Zn5Se3STe (Cm, No. 8) by GW (G0W0 from HSE06) -> theoretical energy band gap 2.55 eV
MgSrF2 (R-3m) by vdW-DF3-opt1 -> cell volume per atom 18.6 Å^3/atom
K2SrSnS4 (I-42m) by WC -> hole effective mass mh* harmonically averaged over directions 1.473 m₀
Ag2ZnSiSSe3 (Cm), -1.6% biaxial strain in the (100) plane by PET-OMAD-S (machine-learned potential) -> lowest optical phonon frequency at Γ (imaginary shown as negative) 42.38 cm-1
HfMo3S5Te3 (P3m1) by HSE06+D3(BJ) -> cell volume per atom 19.5 Å^3/atom
CsPbBiI6 (P312) by LDA (remark: doubtful: it relaxed to a cell whose proportions differ from the given one's by over 8%) -> modulus of rigidity (Hill average) 2.68 GPa, Young's modulus E in the Hill approximation 7.55 GPa, C11 21.73 GPa, C12 15.98 GPa, C13 9.74 GPa
Cu2ZnSnS2Te2 (Fmm2, No. 42) by PBEsol -> modulus of rigidity (Hill average) 24.20 GPa, Young's modulus E in the Hill approximation 64.43 GPa, largest normal-mode wavenumber at the simulation cell's Brillouin-zone center 280.8 cm-1, νH 0.331, longitudinal wave velocity of the polycrystalline aggregate 4.142 km/s, S-wave velocity of the polycrystalline material 2.082 km/s
Sn3Pb2Si3 (Amm2, No. 38), under 1 GPa pressure by r2SCAN -> lattice parameter along the a axis 4.364 Å, b lattice parameter 8.702 Å, lattice constant c 12.56 Å, ρ 5.952 g cm⁻³, average distance from each atom to its closest neighbor 2.581 Å, d_min(Sn–first shell) 2.625 Å
In5GaAs3PSb2 (P1, No. 1), biaxial ε∥ = +2.4%, (010) plane by r²SCAN+D3(BJ)-ATM -> cell volume per atom 29.3 Å^3/atom
Mo2Ga (I4/mmm) by r²SCAN-L -> ΔHf -0.07 eV per atom
CaCd2Zn2Te5 (R3m, No. 160), +1.5% strain along [0001], no Poisson relaxation by PBEsol -> lowest optical phonon frequency at Γ (imaginary shown as negative) 11.99 cm-1
CdZn3S2Se2 (Pm, No. 6) by PBEsol -> S-wave velocity of the polycrystalline material 2.273 km/s, Debye temperature (elastic) 270.5 K
ThNBr (P4/nmm, No. 129), biaxial ε∥ = -1.5%, (001) plane by PBEsol (remark: doubtful: it relaxed to a cell whose proportions differ from the given one's by over 8%) -> elastic strain energy 3.966 meV/atom, mean biaxial stress (tension positive) -1.988 GPa
Ba3La3AlGa2Si3 (C2), on the lattice of Ca3La3AlGa2Si3 by rVV10 -> density of states within about 0.4 eV of the Fermi energy 0.700 states/eV per atom
SrMgZn2 (R-3m, No. 166), with the lattice vectors of SrMgCu2 by PBEsol -> density of states within about 0.2 eV of the Fermi energy 0.605 states/eV per atom, mean Fermi velocity ⟨vF⟩ 5.271 10⁵ m/s, intraband plasma frequency ωp (isotropic average) 5.393 eV, in-plane Drude plasma frequency 5.895 eV, c-axis unscreened plasma energy 4.212 eV, product of resistivity and electron mean free path, averaged over directions 11.77 10⁻¹⁶ Ω m²
NbAuLi (Cmme) by optB88-vdW (remark: doubtful: it includes the strain energy of another functional's geometry) -> ΔHf -0.24 eV per atom
Fr2NaGaCl3F3 (Fmm2) by r2SCAN -> average distance from Cl to the nearest atom 2.438 Å
CaPdAl6 (P4/mmm, No. 123) by PBEsol -> cell volume per atom 19.1 Å^3/atom
NaScO2 (I-42d) by HSE06 -> theoretical energy band gap 5.42 eV
In2GaAs2Sb (P3m1, No. 156), [0001] axis strained uniaxially by +0.8% by LDA -> theoretical energy band gap 0.00 eV
Sn3Se4Te2 (P-3m1, No. 164), [11-20] axis strained uniaxially by +0.8% by r²SCAN-L -> theoretical energy band gap 0.00 eV
Lu2AlSi2 (Immm, No. 71) by PET-OMat-S (machine-learned potential) -> ΔHf -0.68 eV per atom
InAl4P4As (R3m, No. 160), [1-100] axis strained uniaxially by -1% by r2SCAN -> lowest optical phonon frequency at Γ (imaginary shown as negative) 51.24 cm-1, mean electronic dielectric constant ε∞ 7.861, zero-frequency electronic refractive index (directional average) 2.804
TaMo2N (Cmmm, No. 65) by PBEsol+DMFT -> largest long-lived d-shell local moment in the paramagnetic state 0.086 μ_B, largest unscreened (instantaneous) d-shell local moment 1.749 μ_B, quasiparticle mass renormalisation 1.085
Nb3Mo5 (Fmmm) by r2SCAN -> λe-ph 0.286, mean free path of electrons at room temperature 16.89 nm
Mg6TlGaN (F-43m, No. 216) by PET-OMat-S (machine-learned potential) -> ΔHf -0.25 eV per atom
CoWF6 (R-3) by MS-B86bl -> total magnetic moment per atom 0.12 μB/atom
WPd3 (I4/mmm, No. 139), under 5 GPa pressure by PBEsol (remark: without LO-TO splitting) -> top zone-centre optical mode 239 cm-1
TiP2O6F2 (P-3m1, No. 164), +1.5% (0001) biaxial strain, out-of-plane dimension fixed by SevenNet-l3i5+D3(BJ) (machine-learned potential) -> lowest optical phonon frequency at Γ (imaginary shown as negative) 47.70 cm-1
Ba2ZrTiO6 (Fm-3m, No. 225) by LDA (remark: doubtful: it includes the strain energy of another functional's geometry) -> ΔHf -3.64 eV per atom
NaAlSiSe4 (I-4) by r2SCAN -> hole effective mass mh* harmonically averaged over directions 1.264 m₀
Tl2GeSeTe (P21/m) by LDA -> theoretical lowest direct bandgap 0.567 eV